Simulation summary

crystal  case  theory  remark  log10(k/s⁻¹) from the adsorbed state at 250 °C
amorphous HfO2 with adsorbed O-Co(C5H5)* (OH density 6.7 per nm²) from the reaction of cobaltocene (CoCp2) with O-H* that releases cyclopentadiene  reaction Co(C5H5)* + H2 → CoH(C5H5)* + H* (with that H on an atom that held the fragment), 1.19 nm² cell, gas at 10 Pa  transition-state theory on optB88-vdW//r²SCAN+rVV10  not checked against measurements; one patch of a glass that a learned potential made; the precursor's own reaction is doubtful; the reference surface relaxed to a lower form; with estimated vibrations  2.6